{"formula": "AuBa2Cu3Sb4", "sg": "P-4m2, #115", "case": "(001) slab, terminated by a half-occupied layer of CuAu, with Sb beneath", "xc": "r²SCAN", "E_vac − EF [eV]": 4.90}
{"formula": "AsS2Sb2", "sg": "C2/m, #12", "case": "(10-1) slab, S-terminated, with Sb beneath", "xc": "r2SCAN+rVV10", "E_vac − EF [eV]": 5.38}
{"formula": "InS3Sc6", "sg": "P2_1/m, #11", "case": "(100) slab, In-terminated, with Sc beneath", "xc": "r²SCAN", "E_vac − EF [eV]": 3.77}
{"formula": "SrPdSi", "sg": "P213", "case": "(111) surface, ending in half a plane of Sr over Si", "xc": "r²SCAN", "E_vac − EF [eV]": 3.54}
{"formula": "B3Fe5", "sg": "I4/mcm, #140", "case": "(110) slab, terminated by a half-occupied layer of B, with 2 Fe beneath", "xc": "r²SCAN", "E_vac − EF [eV]": 4.37}
{"formula": "D024 ZrPt3", "sg": "P63/mmc", "case": "(10-11) surface, ending in ZrPt over ZrPt3", "xc": "r²SCAN", "E_vac − EF [eV]": 4.60}
{"formula": "Al18Mg3Mo2", "sg": "Fd-3m, #227", "case": "(111) slab, Mg-terminated, with 3 Al beneath", "xc": "r²SCAN", "E_vac − EF [eV]": 4.11}
{"formula": "In2Li3", "sg": "R-3m, #166", "case": "(0001) slab, Li-terminated, with In beneath", "xc": "r²SCAN", "E_vac − EF [eV]": 2.94}
{"formula": "B2Co3Zr", "sg": "R-3m, #166", "case": "(11-20) slab, Zr3Co3-terminated, with B beneath", "xc": "r²SCAN", "E_vac − EF [eV]": 4.76}
{"formula": "ordered Mg0.2Hg0.8Se", "sg": "I-4m2, #119", "case": "(103) slab, Hg-terminated, with Se, Hg, Se, Hg, Se and Mg beneath", "xc": "r2SCAN+rVV10", "E_vac − EF [eV]": 4.42}
{"formula": "Y3GaO", "sg": "Cmcm", "case": "(010) surface, ending in half a plane of O over Y", "xc": "r²SCAN", "E_vac − EF [eV]": 3.19}
{"formula": "N3OY4", "sg": "Pm-3m, #221", "case": "(110) slab, terminated by a half-occupied layer of Y2N2, with Y2ON beneath", "xc": "r²SCAN", "E_vac − EF [eV]": 1.91}